Computed values

HfNb2WN4 (space group P-6m2), (11-20) surface, 7.4 Å film
functional: r2SCAN
γ$_{surf}$: 2.22 J/m²

RaAs$_{2}$O$_{6}$(10$\bar{1}$1) slab (space group #162), slab thickness = 10.4 Å
functional: HISS
remark: doubtful: it includes the strain energy of another functional's geometry
γ$_{surf}$: 0.55 J/m²

Ta$_{4}$Ru$_{5}$Zn(110) slab (space group #123), slab thickness = 8.9 Å
functional: PET-OMat-S (machine-learned potential)
γ$_{surf}$: 2.09 J/m²

Mg2PtPd3 (space group Cmmm), (010) surface, 18.2 Å film
functional: PBEsol
γ$_{surf}$: 1.50 J/m²

Ca$_{2}$SiO$_{4}$(001) slab (space group #15), slab thickness = 11.9 Å
functional: r²SCAN+rVV10
remark: doubtful: it includes the strain energy of another functional's geometry
γ$_{surf}$: 0.92 J/m²

Ca2Al3 (space group Fdd2), (100) surface, 10.1 Å film
functional: PET-MAD-S 1.6 (machine-learned potential)
γ$_{surf}$: 0.92 J/m²

Y$_{2}$NiIn(110) slab (space group #123), slab thickness = 7.2 Å
functional: MACE-MPA-0 (machine-learned potential)
γ$_{surf}$: 0.92 J/m²

MgYNi$_{2}$Ga$_{2}$(11$\bar{2}$0) slab (space group #164), slab thickness = 6.2 Å
functional: r2SCAN
γ$_{surf}$: 1.48 J/m²

V$_{3}$B$_{4}$(010) slab (space group #71), slab thickness = 7.5 Å
functional: HSE06
remark: doubtful: it includes the strain energy of another functional's geometry
γ$_{surf}$: 4.51 J/m²

Sc$_{2}$NiAs(010) slab (space group #38), slab thickness = 7.3 Å
functional: r2SCAN
γ$_{surf}$: 1.67 J/m²

La$_{5}$PSb$_{4}$(110) slab (space group #139), slab thickness = 12.7 Å
functional: HSEsol
remark: doubtful: it includes the strain energy of another functional's geometry
γ$_{surf}$: 0.56 J/m²

FeIrB(100) slab (space group #43), slab thickness = 8.4 Å
functional: MACE-MPA-0 (machine-learned potential)
γ$_{surf}$: 2.19 J/m²

LaY$_{2}$ScO$_{6}$(010) slab (space group #8), slab thickness = 5.6 Å
functional: r2SCAN
γ$_{surf}$: 1.30 J/m²

CaLa$_{2}$ZrO$_{6}$(11$\bar{2}$0) slab (space group #148), slab thickness = 6.0 Å
functional: MACE-MPA-0 (machine-learned potential)
γ$_{surf}$: 0.70 J/m²

MnCoSn$_{4}$(100) slab (space group #97), slab thickness = 9.6 Å
functional: HSE06
remark: doubtful: it includes the strain energy of another functional's geometry
γ$_{surf}$: 0.72 J/m²

CaSn$_{2}$S$_{3}$(110) slab (space group #139), slab thickness = 5.7 Å
functional: r²SCAN+SOC
remark: doubtful: the reference from which the result counts may be unsound
γ$_{surf}$: 0.14 J/m²

InBiSe$_{2}$(11$\bar{2}$0) slab (space group #160), slab thickness = 4.2 Å
functional: PBEsol
γ$_{surf}$: 0.28 J/m²

Cs$_{2}$Ga$_{2}$As$_{2}$O(110) slab (space group #12), slab thickness = 7.6 Å
functional: MACE-MPA-0 (machine-learned potential)
γ$_{surf}$: 0.34 J/m²

L12 MnPt$_{3}$(311) slab (space group #221), slab thickness = 3.5 Å
functional: LDA
remark: doubtful: it includes the strain energy of another functional's geometry
γ$_{surf}$: 2.77 J/m²

ZrPd7As2 (space group I4/mmm), (100) surface, 4.0 Å film
functional: vdW-DF2
remark: doubtful: it includes the strain energy of another functional's geometry
γ$_{surf}$: 0.91 J/m²

ScCuIn(11$\bar{2}$0) slab (space group #194), slab thickness = 9.0 Å
functional: HISS
remark: doubtful: it includes the strain energy of another functional's geometry
γ$_{surf}$: 1.45 J/m²

Pb$_{3}$SnSSe$_{3}$(010) slab (space group #8), slab thickness = 6.4 Å
functional: HSE12+SOC
remark: doubtful: it includes the strain energy of another functional's geometry
γ$_{surf}$: 0.34 J/m²

Zr$_{2}$PdGe$_{2}$(100) slab (space group #127), slab thickness = 13.2 Å
functional: LDA
remark: doubtful: it includes the strain energy of another functional's geometry
γ$_{surf}$: 2.20 J/m²

KGeF$_{2}$Cl(010) slab (space group #11), slab thickness = 8.8 Å
functional: vdW-DF-C09
remark: doubtful: it includes the strain energy of another functional's geometry
γ$_{surf}$: 0.26 J/m²